DFT results

Q: What does GGA-PBE give for Fe3Sb (Pm-3m)?
A: The total magnetic moment per atom is 1.88 Bohr magnetons per atom.

Q: What does DFT-LDA give for Mo2SSe2Te (P3m1) (P3m1 order with 4% unlike pairs) (remark: doubtful: it includes the strain energy of another functional's geometry)?
A: The energy difference ΔE with respect to the P3m1 arrangement having 8% dissimilar-atom pairs is 2.642 meV/atom.

Task: estimate the mBJ result for PbSrTi2O6 (P4/mmm, tetragonal) (at the lattice parameters of PbCaTi2O6) (remark: doubtful).
Answer: electron effective mass 0.82 m_e

Task: estimate the GGA-PBEsol result for ordered Si2.5Ge0.5C2 (Cm, monoclinic) ((001) plane strained biaxially by +0.8%).
Answer: lattice constant a 10.88 Å, b-axis lattice constant 3.182 Å, lattice constant c 8.023 Å, density ρ 3.589 g/cm^3, mean nearest-neighbour distance 1.948 Å and d_min(Ge–first shell) 2.294 Å